First-principles data

## Cd4SeS3 (R3m, No. 160)
r²SCAN results
ρ_calc: 4.95 g cm⁻³
energy above the lowest-energy combination of other phases: 8 meV atom⁻¹
crystal binding energy relative to isolated atoms: 2.75 eV atom⁻¹